## near-interfacial C-site Si in the SiO2/4H-SiC(11-20) system, at a depth of 2.0 Å in the 4H-SiC from interface 2, site bound to 4 Si
r²SCAN results
remark: one site in one model; includes a wider rearrangement of the stack; not converged with the cell's size; its depth differs with its charge; the same calculation in HSE06 missed its lab check
transition level above valence band of 4H-SiC (+2/0): 0.61 eV